| compound | space group | system | functional | mean distance to the nearest neighbour [Å] | distance between the film's outermost nuclei [Å] | shortest distance between two atoms [Å] |
|---|---|---|---|---|---|---|
| Au8AgZn6 | R-3 | (10-11) surface, 11.9 Å film | r²SCAN | 2.586 | 9.555 | 2.497 |